We ran HSEsol on GaTaO4 (gallium tantalate) in #60 and found that its magnetic moment is 0.00 μB per atom.